1. oxygen vacancy near the a-SiO2/β-Ga2O3(010) interface, layer: amorphous SiO2, distance from interface 1: 1.5 Å, bonded atoms: 2 Si: r2SCAN meta-GGA (remark: one site in one model; a metastable level in HSE06; includes a wider rearrangement of the stack; the same calculation in HSE06 missed its lab check) transition level above valence band of β-Ga2O3 (+2/+1) 2.00 eV, transition level above valence band of β-Ga2O3 (+1/0) 0.10 eV
2. β-gallium oxide, gallium-site beryllium, charge 0, spin 1/2, on the Ga site with 4 O at a mean 1.84 Å, about Cs symmetry, nucleus: O with 1 Be at 1.60 Å and 2 Ga at 1.83 to 1.94 Å, 2.69 Å from the atom with the most spin, mean of 2 alike: DD-PBE0 on HSE06 geometries isotropic ¹⁷O hyperfine coupling a -2.98 MHz, axial ¹⁷O hyperfine coupling b (A∥ = a + 2b) -3.76 MHz, quadrupole coupling eQVzz/h of ¹⁷O 5.61 MHz, net spin on the atom (in its Voronoi cell) 0.019 electrons
3. hydrogenated amorphous silicon carbonitride (SiCN:H) with 21% H (modelled as Si46N32C26H28), reaction Si-N + H2 → Si-H + H-N of one molecule with one Si-N bond, at one 1.94 Å bond picked for a low transition state, with the attacked Si bonded to 2 N and 2 C, and the leaving N to 3 Si at angles of 103° and 144° to the bond, with the molecule beside it, before it reacts: r2SCAN+rVV10 (remark: the glass is a bond-switching model) distance from the attacked Si to the leaving N 1.93 Å, distance from the attacked Si to the molecule's attacking H 2.63 Å, distance from the molecule's attacking H to the transferred H 0.74 Å, distance from the leaving N to the transferred H 3.31 Å
4. ZnEt2 adsorbed on Ge(111), with one H on each top Ge atom, coverage 0.80 × 10¹⁴ cm⁻², molecular state: HSE06-D3//r2SCAN+rVV10 (remark: not checked against measurements) adsorption energy (negative if bound) -0.54 eV
5. cubic AlIn3As4 (P-43m, cubic), indium-site bismuth, ordered alloy: r2SCAN+rVV10 with HSE06 band edges (remark: spin-orbit coupling matters here, and is left out) transition level above valence band (+1/0) 0.68 eV, transition level below conduction band (+1/0) 0.36 eV
6. PbZrO3 (Pbam), interstitial Mn, in the growth that favours it most, with chemical potentials relative to the elements of -1.7 eV for Mn: r2SCAN with HSE06 band edges (remark: a lower state may be missing; an unsure finite-size correction; not checked against measurements) formation energy with Fermi level at valence band top (charge -5) 22.36 eV
7. amorphous In-Ga-Zn oxide (In:Ga:Zn = 1:1:2), O atom (bonded to 1 In and 3 Zn at 1.97 to 2.25 Å), defect-free, quenched sample 8: LAK on r2SCAN geometries (remark: such values missed their lab check; a learned potential made the glass) quadrupole coupling C_Q of ¹⁷O 3.09 MHz
8. transfer of a single chlorine atom from adsorbed Al(N(CH3)2)Cl2 to the aluminum-terminated NiAl(100) surface leaving adsorbed Al(N(CH3)2)Cl: r2SCAN+rVV10//rev-vdW-DF2 (remark: this method puts whole depositions too far uphill) reaction energy (each species adsorbed separately) -0.16 eV
9. 4H-SiC:Ti (P63mc, [Ti] = 3.0×10²¹ cm⁻³, 6.25% of C sites), neutral dopant in a periodic supercell, quasi-cubic site with 4 Si neighbors, undoped r2SCAN lattice parameters, Cs site symmetry, without SOC: r2SCAN meta-GGA (remark: not checked against measurements; the structure may be peculiar to so small a cell; the conduction band edge is ill-defined) shift on doping of the lowest level into which the conduction band edge splits -1.132 eV, spectral weight of the lowest level into which the conduction band edge splits 10 %, shift on doping of the second-lowest level into which the conduction band edge splits -0.185 eV, spectral weight of the second-lowest level into which the conduction band edge splits 21 %, shift on doping of the third-lowest level into which the conduction band edge splits -0.070 eV, spectral weight of the third-lowest level into which the conduction band edge splits 16 %
10. clean rutile SnO2 (110) surface, ordered monolayer of the alcohol C12H26O (R-OH → RO* + H*, R = dodecyl, H* on a surface anion), 4.66 molecules/nm², 2 per cell: BEEF-vdW on rev-vdW-DF2 geometries (remark: not checked against measurements; sensitive to the slab's thickness; protons moved, so the layer isn't quite the equation's product) reaction energy per molecule (from the uncoated surface and the gas, negative if favourable) -1.60 eV
11. amorphous In-Ga oxide (In:Ga = 1:5), O atom (bonded to 1 In and 2 Ga at 1.86 to 2.18 Å), defect-free, quenched sample 8: r2SCAN with semicore states (remark: such values missed their lab check; a learned potential made the glass) quadrupole coupling C_Q of ¹⁷O 5.99 MHz
12. gaseous ZnFCl, name: chlorofluorozinc: binary-encounter-Bethe (BEB) theory on G0W0 levels//ωB97X-D3(BJ) (remark: not checked against measurements) total electron-impact ionization cross section at 200 eV 6.30 Å², total electron-impact ionization cross section at 500 eV 4.18 Å², total electron-impact ionization cross section at 1000 eV 2.71 Å²
13. pristine Ru(0001) slab, band of the umbrella of CH3 bonded to C (4 modes per cell) at the reacting site after the step SiH3(NiPr2) → SiH3* + NiPr2*, simulation cell of 1.0 nm²: rev-vdW-DF2 (remark: such values missed their lab check in r2SCAN+rVV10; the product may have lower forms) harmonic wavenumber (intensity-weighted mean) 1339 cm-1
14. amorphous SiO2 with a surface OH density of 4.1 nm⁻², band of the O-H stretch of weakly hydrogen-bonded OH bonded to Si (2 modes per cell) at the reacting site before the step O-H* + O-MoOCl3* → (O)2MoOCl2* + HCl (earlier: MoOCl4 binds at O-H and loses Cl as HCl), simulation cell of 1.5 nm²: r2SCAN+rVV10 (remark: such values missed their lab check in r2SCAN+rVV10; one small patch, and a learned potential made the glass; rough for a hydrogen-bonded group) anharmonic wavenumber (Morse estimate) 3544 cm-1
15. 4H-silicon carbide (P63mc, hexagonal), tantalum interstitial, 4H polytype, charge +2, spin 1/2, about Cs symmetry, nucleus: C with 3 Si at 1.84 to 1.93 Å and 1 Ta at 2.03 Å, 2.03 Å from the atom with the most spin: DD-PBE0 on HSE06 geometries isotropic ¹³C hyperfine coupling a -6.71 MHz, axial ¹³C hyperfine coupling b (A∥ = a + 2b) 9.18 MHz, net spin on the atom (in its Voronoi cell) 0.087 electrons
16. Mg:ZrO2, monoclinic P21/c, with Mg on 3.12% of cation sites, compensating V_O on 1.56% and uncompensated V_O on 1.56% of O sites, 0 GPa, Zr31MgO62 quasirandom supercell, single configuration: r2SCAN+rVV10 monoclinic angle 99.2 degrees, volume per cation site 34.98 Å³
17. the aqueous oxidation of the Si-H bond of Si(OSiH3)2(SiH3)-H (a cluster model of silicon's native oxide) by H2SO5, 3 further explicit waters, etchant at 1 mol/L, its parts already together, multistep oxidation: ωB97M-V/SMD//B3LYP-D4 (remark: this method missed its lab check; the change with temperature is unreliable) Gibbs energy barrier at 80 °C (largest rise from the reactants or any minimum reached first) 131.8 kJ/mol, log10 of the Eyring rate per bond in s⁻¹ (80 °C, 1 mol/L of preassociated etchant) -6.6, Gibbs energy barrier at 130 °C (largest rise from the reactants or any minimum reached first) 142.4 kJ/mol, log10 of the Eyring rate per bond in s⁻¹ (130 °C, 1 mol/L of preassociated etchant) -5.5
18. oxidation by aqueous H2O2 of the Si–Si bond in silicon modeled as a SiH2(SiH3)–SiH3 cluster, etchant 1 mol dm⁻³, 1 additional explicit solvent water, stepwise oxidation: B3LYP-D4/C-PCM (remark: this method missed its lab check) Gibbs energy rise at 25 °C (between the two points that set ωB97M-V's barrier) 145.7 kJ/mol
19. the gas-phase dissociative ionization e⁻ + Cu(NMe2) → Cu + NMe2⁺ (rearranged) + 2 e⁻: PBE0-D3(BJ)//ωB97X-D3(BJ) (remark: not checked against measurements) thermochemical threshold energy at 0 K 7.58 eV
20. La,V co-doped antipolar orthorhombic Pbca ZrO2 with 6.25% La and 6.25% V on the cation sites, 0 GPa, Zr28La2V2O64 quasirandom supercell, single configuration: DFT (PBEsol) (remark: not checked against measurements) shortest edge of the pseudocubic cell 5.048 Å, middle edge of the pseudocubic cell 5.098 Å, longest edge of the pseudocubic cell 5.263 Å
21. a-GaZnO (Ga:Zn = 1:5), O atom (neighbours Zn at 1.84 Å (which has 3 O), Zn at 1.89 Å (4 O), Zn at 1.94 Å (4 O); 2.89 Å from the defect) at an O vacancy (charge 0; the missing O was bonded to 1 Ga and 2 Zn; nearest metals Ga at 1.6 Å, Zn at 1.7 Å, Zn at 2.4 Å, Zn at 2.8 Å and Zn at 2.8 Å): r2SCAN with half a core hole (remark: such values missed their lab check; a learned potential made the glass) shift of the onset of the O K-edge absorption (relative to the same atom without the defect) -0.47 eV, shift of the centroid of the O K-edge absorption (relative to the same atom without the defect) -0.08 eV
22. amorphous organosilicate dielectric (SiCOH) with a CH2 bridge fraction of 0.25 (model composition Si32C16O48H32), reaction Si-O + CH3OH → Si-OCH3 + H-O of one molecule with one Si-O bond, single typical site: bond length 1.62 Å, Si under attack with 4 O neighbors, departing O with 2 Si neighbors and a bond angle of 128°: transition-state theory on r2SCAN+rVV10 (remark: not checked against measurements; the glass is a bond-switching model; rough, as the saddle's unstable mode wasn't resolved; no tunnelling or back reaction) log10 of the prefactor in s⁻¹ (including the zero-point term, 25 °C) 11.1, log10 of the rate constant in s⁻¹ (once the molecule is beside the bond, 400 °C) -6.0, log10 of the rate per bond in s⁻¹ (in equilibrium with the gas at 1 bar, 400 °C) -9.9, log10 of the prefactor in s⁻¹ (including the zero-point term, 400 °C) 11.0, log10 of the rate constant in s⁻¹ (once the molecule is beside the bond, 900 °C) 1.2, log10 of the rate per bond in s⁻¹ (in equilibrium with the gas at 1 bar, 900 °C) -4.1
23. reaction Ru(CO)4* → Ru(CO)3* + CO* on Ru/Si-terminated CsCl-type RuSi(110) precovered with 16.5 Ru per nm², A = 0.97 nm²: harmonic transition-state theory on optB88-vdW//rev-vdW-DF2 (remark: the same calculation in rev-vdW-DF2 missed its lab check on clean surfaces' barriers; the program warned about an electronic state; an adsorbed state may be short-lived; it may split as it lands; may be too fast, as any rise to the separated fragments isn't counted) log10 of the forward rate constant in s⁻¹ (200 °C) 13.0, log10 of the forward rate constant in s⁻¹ (300 °C) 12.9, log10 of the forward rate constant in s⁻¹ (400 °C) 12.9
24. the aqueous cleavage of the Ga-P bond of GaCl2(H2O)-PH2 (a cluster model of GaP) by HCl, 3 further explicit waters, etchant at 1 mol/L, its parts already together, a path on which the metal first binds the new group: PBE0-D3(BJ)/SMD//B3LYP-D4 (remark: this method missed its lab check; includes the metal's uptake of water; the metal may hold too few waters) Gibbs energy of the first intermediate relative to the separated reactants (with the bond whole and no new group other than water on the metal, 25 °C) 1.6 kJ/mol